Simulation summary

crystal & symmetry & case & method & remark & result \\
\hline
monoclinic IrSnS4 & P2/m & freestanding sheet, 2 ML & r2SCAN+D3(BJ) & - & EA 5.32 eV \\
monoclinic K16BC15 & P2 & - & r²SCAN & - & maximum local spin moment 0.166 Bohr magnetons \\
monoclinic Sn5Ge11 & Pm & substitutional In impurity at the Sn site (In_{Sn}) (site 5 of 5), on 1 of 10 sublattice sites & LDA & doubtful: it includes the strain energy of another functional's geometry & substitutional energy 0.13 eV \\
rhombohedral TiGaF6 & R-3 & substitutional Co impurity at the Ti site (Co_{Ti}), on 1 of 4 sublattice sites & GGA-PBEsol & - & substitutional energy 4.44 eV \\
galena (lead sulfide) & Fm-3m & substitutional Ta impurity at the Pb site (Ta_{Pb}), on 1 of 16 sublattice sites & LAK & doubtful: it includes the strain energy of another functional's geometry & substitutional energy 2.56 eV \\
monoclinic Ni4ZnAl & C2/m & - & HSE & - & electronic DOS in a window of about ±0.2 eV centered on the Fermi energy 0.404 states/eV per atom \\
Sr2Bi2O7 & Imma & Ba substituting for Sr (site 1 of 2), 1 in 8 & mBEEF & - & calculated widest band gap in the vicinity of the Fermi level 0.609 eV; calculated energy gap between occupied and unoccupied states 0.609 eV \\
tetragonal La2InGa (110) & P4/mmm & 8.0 Å slab & r²SCAN & - & surface energy per unit area 0.89 J m⁻² \\